Calculated properties

Calculations on a Nb<sub>6</sub>Si<sub>5</sub>(0 0 1) slab (Ibam, orthorhombic) with r2SCAN yield a vacuum work function of 3.56 eV.
Calculations on a LuPtSn(1 1 0) slab (F-43m, cubic) with r2SCAN yield a vacuum work function of 3.87 eV.
Calculations on a (0 1 0)-oriented surface of ScNi<sub>2</sub>B<sub>2</sub>C (scandium nickel borocarbide) (Cmcm, orthorhombic) (without spin polarization) with r2SCAN yield a vacuum work function of 5.37 eV.
With r2SCAN, we obtain for a BaLaCu<sub>2</sub>O<sub>6</sub>(1 1 0) slab (Fm-3m, cubic) a vacuum work function of 6.14 eV.
Calculations on an ErScZr<sub>2</sub>Ru<sub>4</sub>(1 1 2) slab (P4/mmm, tetragonal) with r2SCAN yield a vacuum work function of 3.95 eV.
With r2SCAN+rVV10, we obtain for an In<sub>4</sub>GeTe<sub>5</sub>(0 0 1) slab (I4/m, tetragonal) a vacuum work function of 4.50 eV.
Calculations on the (001) surface of Hf4SnGe3Te4 (P-42m) with r2SCAN yield a vacuum work function of 4.66 eV.
With r2SCAN, we obtain for a CuZnS<sub>2</sub>(11-20) slab (R3m, rhombohedral) a vacuum work function of 5.42 eV.
With r2SCAN, we obtain for a LaPt(1 0 1) slab (Cmcm, orthorhombic) a vacuum work function of 2.90 eV.
Calculations on a VPt<sub>3</sub>(10-10) slab (P6<sub>3</sub>/mmc, hexagonal) with r2SCAN yield a vacuum work function of 5.26 eV.
Calculations on a Zr<sub>8</sub>N<sub>7</sub>(1 1 1) slab (C2/m, monoclinic) with r2SCAN yield a vacuum work function of 3.17 eV.
Calculations on a CaTmS<sub>2</sub>(1 0 0) slab (Fd-3m, cubic) with r2SCAN yield a vacuum work function of 1.88 eV.
Calculations on the (210) surface of CuS (F-43m) with r2SCAN yield a vacuum work function of 5.84 eV.
With r2SCAN, we obtain for the (131) surface of ErWB4 (Cmmm) a vacuum work function of 4.11 eV.
Calculations on a PdPtHg<sub>2</sub>(1 1 2) slab (I4/mmm, tetragonal) with r2SCAN yield a vacuum work function of 4.82 eV.
Calculations on a Tb<sub>2</sub>InGe<sub>2</sub>(1 1 0) slab (P4/mbm, tetragonal) with r2SCAN yield a vacuum work function of 3.54 eV.
Calculations on the (100) surface of Zr4CN (I41md) with r2SCAN yield a vacuum work function of 3.30 eV.
Calculations on a VW<sub>3</sub>(2 1 1) slab (Fm-3m, cubic) with r2SCAN yield a vacuum work function of 4.21 eV.
Calculations on a Fe<sub>3</sub>Pt(3 2 1) slab (Pm-3n, cubic) with r2SCAN yield a vacuum work function of 4.25 eV.
With r2SCAN, we obtain for the (110) surface of Sc3ZnN (Pm-3m) a vacuum work function of 2.64 eV.
Calculations on the (110) surface of HfOsTe (F-43m) with r2SCAN+rVV10 yield a vacuum work function of 3.94 eV.
With r2SCAN+rVV10, we obtain for a Rb<sub>4</sub>O(2 1 3) slab (I4/mmm, tetragonal) a vacuum work function of 1.93 eV.
With r2SCAN+rVV10, we obtain for a NaSrGe<sub>2</sub>O<sub>6</sub>(2 1 1) slab (Fm-3m, cubic) a vacuum work function of 6.90 eV.
With r2SCAN, we obtain for a Pd<sub>4</sub>ZnAl<sub>3</sub>(1 0 1) slab (I4/mmm, tetragonal) a vacuum work function of 4.44 eV.